We ran LDA on MoSe2 [P21/m] (remark: doubtful: the average over energy may be far from the value at the Fermi level itself, and can even change the other way) and found that its DOS within ~0.2 eV of EF is 0.247 states/eV per atom. We ran WC on BiCdBa6Sb [#174] and found that its DOS within ~0.2 eV of EF is 0.686 states/eV per atom. When Mn4NbGa3 [I4/mmm] is calculated with GGA-PBEsol, the DOS within ~0.2 eV of EF is 0.669 states/eV per atom, the spin polarization around the Fermi energy is -69.88 % and the maximum local spin moment is 1.537 μ_B. When rutile-type PdF2 [P42/mnm] (started as Pnnm) is calculated with r²SCAN, the DOS within ~0.2 eV of EF is 0.853 states/eV per atom and the ΔE relative to the rutile structure is -0.010 meV atom⁻¹. When W2Ta2Ti2C3 [#12] is calculated with optB86b-vdW (remark: doubtful), the DOS within ~0.2 eV of EF is 0.329 states/eV per atom. When InY4Te2S [#139] is calculated with vdW-DF2, the DOS within ~0.2 eV of EF is 0.327 states/eV per atom. When Hf5P4 [#87] is calculated with r²SCAN, the DOS within ~0.2 eV of EF is 0.507 states/eV per atom. We ran HSE06 on PtHf2Ge [#11] (under biaxial strain of +0.5% in the (001) plane) and found that its DOS within ~0.2 eV of EF is 0.443 states/eV per atom, its E(ε) − E(0) is 0.803 meV atom⁻¹ and its ⟨σ∥⟩ (tension positive) is 1.298 GPa. We ran GGA-PBEsol on ScHf2N [#194] and found that its DOS within ~0.2 eV of EF is 1.033 states/eV per atom, its Hill shear modulus is 76.33 GPa, its VRH Young's modulus is 190.6 GPa, its elastic stiffness coefficient c11 is 257.1 GPa, its elastic stiffness coefficient c12 is 77.75 GPa and its elastic stiffness coefficient c13 is 57.59 GPa. When SnIrSe4 [#10] is calculated with LDA, the DOS within ~0.2 eV of EF is 0.421 states/eV per atom. When Fe4IrCoSi2 [P-4m2] is calculated with HSE06, the DOS within ~0.2 eV of EF is 0.198 states/eV per atom, the spin polarization around the Fermi energy is 48.65 % and the maximum local spin moment is 3.196 μ_B. We ran SOGGA11 on RuV7 [#139] (uniaxial strain ε = -4.5% along [001]) and found that its DOS within ~0.2 eV of EF is 1.141 states/eV per atom, its E(ε) − E(0) is 18.86 meV atom⁻¹ and its longitudinal stress in uniaxial tension (+) or compression (−) is -9.317 GPa. We ran r²SCAN on PtPd3P [C2/m] (+2% biaxial strain in the (001) plane) and found that its DOS within ~0.2 eV of EF is 0.418 states/eV per atom, its E(ε) − E(0) is 12.11 meV atom⁻¹ and its ⟨σ∥⟩ (tension positive) is 6.111 GPa. We ran optB88-vdW on In4BP2Sb3 [#5] and found that its DOS within ~0.2 eV of EF is 0.428 states/eV per atom. We ran HSE06 on GeSbTe3 [#11] (under +2.25% shear between [010] and [100]) (remark: doubtful) and found that its DOS within ~0.2 eV of EF is 0.404 states/eV per atom. We ran GGA-PBEsol on FeCoMnNi [P2/m] (on the lattice of FeCoPtNi) (remark: doubtful) and found that its DOS within ~0.2 eV of EF is 1.256 states/eV per atom. When TaHfC2 [#166] is calculated with r²SCAN, the DOS within ~0.2 eV of EF is 0.268 states/eV per atom and the mean Fermi velocity ⟨vF⟩ is 7.816 10⁵ m/s. When NbCrN [P4/nmm] is calculated with WC, the DOS within ~0.2 eV of EF is 0.387 states/eV per atom. We ran LDA on InB3NP3 [Pm] (at 12 GPa) and found that its DOS within ~0.2 eV of EF is 0.238 states/eV per atom. When AlNi5Se2 [#139] (under biaxial strain of +2.25% in the (001) plane) is calculated with TASK, the DOS within ~0.2 eV of EF is 0.556 states/eV per atom. When Sn5AgCo4 [#123] is calculated with LDA, the DOS within ~0.2 eV of EF is 0.826 states/eV per atom, the spin polarization around the Fermi energy is -41.63 % and the maximum local spin moment is 0.487 μ_B. When Al4N2AsSb [#25] (under biaxial strain of +2% in the (100) plane) is calculated with r²SCAN-L, the DOS within ~0.2 eV of EF is 0.198 states/eV per atom. We ran TASK on FeVMn4Si2N2 [#97] and found that its DOS within ~0.2 eV of EF is 0.492 states/eV per atom, its spin polarization around the Fermi energy is -23.10 % and its maximum local spin moment is 2.598 μ_B. We ran OFR2 on Fe2Ba2OSe2F2 [#139] and found that its DOS within ~0.2 eV of EF is 0.334 states/eV per atom, its spin polarization around the Fermi energy is -62.41 % and its maximum local spin moment is 3.470 μ_B.